With DFT-r2SCAN, we obtain for near-interface Si dangling bond (N3 backbonds) + SH, Si3N4 on polar GaN (GaN(000-1)/a-Si3N4, N face, interface 2, distance 1.0 Å into a-Si3N4) (remark: one site in one model; the passivant also bonds to other atoms; the passivant doesn't stay bonded at the defect; the defect moves or rebonds away from this site; this method missed its lab check) a N-H bond length, charge state +2 of 1.024 angstrom, a harmonic N-H stretch frequency at charge +2 of 3392 1/cm, an anharmonic ν(N-H), q = +2 of 3237 1/cm, a harmonic N–D stretching frequency, charge state +2 of 2479 1/cm and an anharmonic N–D stretching-mode wavenumber (q = +2) of 2395 1/cm.